DFT results

| Formula | Space group | System | observed | Method | Remark | Result |
|---|---|---|---|---|---|---|
| FeMnTa$_{4}$V$_{2}$ | P4/mmm | - | - | DFT (PBEsol) | - | ΔH$_{f}$ -0.14 eV atom⁻¹ |
| As$_{6}$Nb$_{5}$Ta | Amm2 | - | - | PET-OMat-S (machine-learned potential) | without LO-TO splitting | highest-frequency Γ mode without LO–TO splitting 268 cm⁻¹ |
| Pt2Si3 | P63/mmc | +3% biaxial strain in the (10-10) plane | - | DFT (PBEsol) | - | N(E) within ~0.2 eV of E$_{F}$ 0.310 states/eV per atom; elastic strain energy 20.94 meV/atom; direction-averaged in-plane stress σ$_{ip}$ (positive for tension) 7.112 GPa |
| LaSi$_{2}$Zn$_{2}$ | P4/mmm | - | - | HSE06 hybrid DFT | doubtful: it includes the strain energy of another functional's geometry | ΔH$_{f}$ -0.43 eV atom⁻¹ |
| Al$_{2}$Cu$_{3}$Ni$_{2}$Pt$_{3}$ | Pm | - | - | r2SCAN+rVV10 | - | net spin moment 0.16 μB per atom |
| InS | P6$_{3}$/mmc | 8 GPa | InS (Pnnm) at ambient pressure: density 5.18 g/cm³ | HSE06+D3 | - | unit cell dimension a 3.709 angstrom; lattice constant c 15.22 angstrom; density ρ 5.382 g/cm3; mean nearest-neighbour distance 2.454 angstrom; minimum first-shell distance around S 2.454 angstrom; longest center-to-vertex distance in the S coordination polyhedron 2.454 angstrom |
| BiBr$_{2}$I | C2/m | - | - | rev-vdW-DF2 | - | lowest zone-center optical phonon frequency (negative if imaginary) 30.22 cm⁻¹ |
| C$_{6}$H$_{8}$B$_{2}$O$_{4}$ | P$\bar{1}$ | - | - | TM | - | m$_{e}$* 1.63 m0 |
| CaFO | C2/m | +2.4% isotropic strain within the (001) plane | - | DFT-LDA | - | m$_{e}$* 1.11 m0 |
| La2Au6Al | P-3m1 | - | - | DFT (PBEsol) | - | bulk elastic modulus 107 GPa |
| CuIn$_{2}$Ni$_{2}$ | P3m1 | - | - | HSE06 hybrid DFT | - | computed bandgap energy 0.00 eV |
| InKP$_{2}$S$_{7}$ | C2 | 1 GPa | - | HSE06 hybrid DFT | - | computed minimum direct band gap 3.255 eV |